## tetragonal TiNi9Si2 (P4/mmm)
DFT-r2SCAN results
computed VBM–CBM gap: 0.00 eV

## trigonal CsBiMoSe5 (P3)
DFT-r2SCAN results
E_f: -0.57 eV atom⁻¹

## LiBe4N3 (P3m1)
DFT-r2SCAN results
computed VBM–CBM gap: 2.93 eV

## monoclinic Na4CdO3 (P21/c)
r²SCAN+rVV10 results
average volume per atom: 14.3 Å³/atom

## FeSnSe2O6 (P1)
r²SCAN+U+rVV10 results
E_f: -1.28 eV atom⁻¹

## hexagonal Sc3Rh3SiP2 (P-62m)
DFT-r2SCAN results
magnetic moment: 0.00 μB per atom

## tetragonal LiCuMgSiS4 (I-4)
AFQMC on cohesion (with the RPA's size correction) results
AFQMC cohesive energy: 4.10 eV atom⁻¹
correlation share of E_coh: 37 %

## tetragonal YZrMn2C2(102) surface (P-4m2)
r²SCAN+rVV10 results
E_surf: 1.76 J m⁻²

## orthorhombic TaRhCu(103) surface (Imm2)
DFT-r2SCAN results
E_surf: 2.56 J m⁻²

## monoclinic Cr2SnO5 (C2/c)
r²SCAN+U+rVV10 results
average volume per atom: 10.8 Å³/atom

## MoNi3As3 (Pmm2)
r²SCAN+rVV10 results
average volume per atom: 13.8 Å³/atom

## hexagonal NiRh4Bi5 (P63/mmc)
a learned potential, harmonic, on a structure that the potential relaxed and DFT didn't results
MLIP-predicted lowest ω_opt(Γ) (< 0 if imaginary): 25 cm^-1
MLIP highest zone-center phonon frequency without the non-analytical correction: 223 cm^-1
lowest vibrational wavenumber among modes that double the unit cell (machine-learned force field, negative when imaginary): 13 cm^-1
frequency of the most unstable phonon mode with a machine-learned interatomic potential (negative, or 0 if all modes are stable): 0 cm^-1
highest phonon wavenumber calculated with a machine-learning force field: 225 cm^-1
mean phonon frequency ⟨ω⟩ (MLIP): 115 cm^-1

## tetragonal Y3Fe4Rh2Si6 (I4/mmm)
DFT-r2SCAN results
largest site-resolved magnetic moment: 2.63 Bohr magnetons
μ0M: 0.49 T
abs(P(EF)): 20 %
min(E_non-FM) − EFM: 7.1 meV per magnetic atom

## MgZnS2 (Pnma)
DFT-r2SCAN results
magnetic moment: 0.00 μB per atom

## orthorhombic CuCdAlTe3 (P2221), without spin polarization
r²SCAN+rVV10 results
average volume per atom: 29.4 Å³/atom

## monoclinic GeSi2O2 (C2)
DFT-r2SCAN results
E_f: -1.75 eV atom⁻¹

## monoclinic Ni2V2O7 (P21/c)
r²SCAN+U results
maximum spin polarization of the current over all directions: 0.00 %
maximum altermagnetic spin splitting: 0.00 eV
mean altermagnetic band splitting: 0.000 eV
E(lowest non-altermagnetic order) − E(lowest altermagnetic order): -0.8 meV per magnetic atom

## tetragonal LaTaCuSi (P4/nmm)
DFT-r2SCAN results
E_f: -0.25 eV atom⁻¹

## FeCoAs (P-62m)
DFT-r2SCAN results
average volume per atom: 12.5 Å³/atom

## tetragonal RuIrSn6 (I4122)
DFT-r2SCAN results
average volume per atom: 21.9 Å³/atom

## tenorite (CuO), double counting: fixed, bands: pbesol, kelvin: 600
PBEsol+DMFT at 600 K with a fixed double counting, paramagnetic results
maximum single-axis long-lived local moment of the paramagnetic phase from DMFT: 0.73 Bohr magnetons
largest DMFT instantaneous on-site magnetic moment (z component): 0.88 Bohr magnetons

## triclinic Au2RuSe3 (P-1)
r²SCAN+rVV10 results
average volume per atom: 22.3 Å³/atom

## orthorhombic MnFeB2 (Pmmn)
DFT-PBEsol results
bulk modulus B0: 289 GPa

## monoclinic Ag3CuTeS(001) surface (P21)
r²SCAN+rVV10 results
E_surf: 0.51 J m⁻²